Computed values

At the ωB97X-D3(BJ) level, gaseous Ta(CH3O)2I3 shows a magnitude of the dipole moment of 0.75 D.

According to rev-vdW-DF2, CH3NH* → CH3N* + H* on Al/Cu-terminated η2-CuAl(001) (axes b < c < a) (remark: this method missed its lab check) has an activation energy from the adsorbed reactant of 1.48 eV.

According to HSE06 ΔSCF on r2SCAN geometries, the Ta_Hf–C_O complex in HZO (Pc) (polar orthorhombic phase, Hf and Zr in alternate (001) planes, charge -3, on the O site with 2 Hf at 2.13 to 2.25 Å and 2 Zr at 2.13 to 2.26 Å, atom: O with 1 Hf at 2.05 Å, 1 Ta at 2.13 Å, 2 Zr at 2.18 to 2.44 Å and 3 O at 2.46 to 2.56 Å, 2.1 Å from the defect) (remark: such values missed their lab check) has an O 1s core-level shift relative to the same site in the perfect crystal of -0.32 eV and an O 1s core-level shift with respect to the site-averaged pristine bulk value of -0.56 eV.

According to r2SCAN+rVV10, the etch step CH2F2(g) → CH2F (on 1 N) + F (on 1 Si), with the surface's N-Si parted (CH2F2 breaking its C-F bond) on adsorbate-free β-Si3N4(10-10) (1.32 nm² cell) has a highest occupied orbital energy of the initial slab on the absolute vacuum scale of -5.13 eV, a vacuum-referenced lowest unoccupied eigenvalue of the slab prior to the step of -3.27 eV and an out-of-plane dipole change per cell at the transition state (relative to the surface before reaction, positive outwards) of 0.60 e Å.

At the PBEsol on HSE06 geometries level, C on O's site next to Ta on Hf's site in monoclinic HfO2 (P21/c) (charge 0, spin 1/2, on the O site with 4 Hf at a mean 2.20 Å, about C1 symmetry, nucleus: Hf with 6 O at 2.03 to 2.29 Å and 1 C at 2.25 Å, 2.25 Å from the atom with the most spin) (remark: this charge is never the stable one) shows a net unpaired spin inside the atomic Voronoi polyhedron of 0.025 electrons.

At the RPBE level, boundary diffusion of the substitutional-Mo/Al-site-vacancy pair along the Σ3 (112) symmetric tilt boundary with [1-10] tilt axis in CsCl-type IrAl (remark: not checked against measurements; not relaxed in its magnetic state) shows an Em along [1-10] of 2.70 eV.

According to LAK on r2SCAN geometries, an O atom (bonded to 3 In and 1 Ga; to 2 In and 1 Ga without the defect; 2.85 Å from the defect) at interstitial H (charge -1; as a hydroxyl; nearest metals Ga at 2.5 Å, Ga at 2.6 Å, In at 2.6 Å, Ga at 2.8 Å and In at 2.8 Å) in amorphous ternary oxide containing indium and gallium in a mole ratio of 1 to 2 (remark: such values missed their lab check; a learned potential made the glass; metals trap two of the electrons, and in HSE06 such forms are almost never as stable as charge +1; includes a lasting rearrangement of the glass) has a ¹⁷O QCC (C_Q) of 2.71 MHz.

According to HSE, the HfSiO4/Si(001) interface with P substituting the Si of a dangling bond backed by two Si and one O (0.7 Å into the Si from interface 1, the upper (001) face of Si against HfSiO4) (remark: one site in one model; one charge is only metastable; this method missed its lab check) has an energy of the 0/-1 charge transition level above the valence-band maximum of silicon of 1.77 eV, an energy of the 0/-2 charge transition level above the valence-band maximum of silicon of 1.47 eV and an energy of the -1/-2 charge transition level above the valence-band maximum of silicon of 1.17 eV.

According to HSE06 on r2SCAN geometries, an H atom (neighbours Zn at 1.71 Å (which has 3 O), Zn at 1.75 Å (3 O), In at 2.30 Å (2 O); nearest O at 2.82 and 2.95 Å) at an O vacancy holding one H (charge 0; as H on metal; the missing O was bonded to 1 In and 2 Zn; nearest metals Zn at 1.8 Å, Zn at 1.9 Å, In at 2.5 Å, Zn at 2.8 Å and In at 3.0 Å) in In-Ga-Zn oxide (amorphous, 1:1:4 metal atomic ratio) (remark: not checked against measurements; a learned potential made the glass; this form is never the stable one in HSE06) has a ¹H a_iso of 89 MHz, a smallest-magnitude eigenvalue of the ¹H hyperfine matrix of 85.0 MHz, a principal hyperfine parameter Aii of ¹H (second largest in magnitude) of 86.0 MHz and a principal ¹H hyperfine coupling constant of greatest magnitude of 96.0 MHz.

According to GGA-PBEsol, the band of the Si-C stretch of CH3 bonded to Si (one mode per cell) at the reacting site before the step Cl* + SiMe3* → SiMe3Cl (earlier: SiMe3Cl dissociates at its bond to Cl) on pristine Ru(0001) slab (1.0 nm² cell) has an average length of the bonds undergoing the stretching vibration of 1.892 angstrom.

According to HSE, V_N near the SiO2/GaN interface on the polar faces of GaN (3.2 Å into the GaN from interface 2, the N face, (000-1), of GaN against SiO2, at a site bonded to 4 Ga) (remark: one site in one model; a metastable level; this method missed its lab check; includes rebonding) has an optical (vertical) defect level for charge +1 → 0, referenced to the valence band edge of GaN of 3.80 eV, an E_rel (q: +1 → 0, after the vertical transition) of 0.76 eV, an optical (vertical) defect level for charge 0 → +1, referenced to the valence band edge of GaN of 1.99 eV, an E_rel (q: 0 → +1, after the vertical transition) of 1.05 eV and a ΔQ (+1/0) of 6.3 amu^½ Å.

At the r2SCAN+rVV10 level, the etch step Cl(g) → Cl (on its neighbour Si), with none of the surface's bonds parted (the first reaction of Cl• near the Si-Si back bond of (*Si)2(*SiCl)SiCl; doped with As; As in place of a subsurface Si, two bonds from the site) on Si(100)-(2×1):Cl with one Cl on each dimer atom (1.18 nm² cell) (remark: this method missed its lab check on barriers; a lower path may exist; another bond may react more easily; semilocal DFT tends to lower or remove radicals' barriers; the etchant has already bound at the start; the saddle may be that of another motion; without the halogen atom's spin-orbit coupling) shows a transition-state energy relative to the separated reactants of -2.63 eV.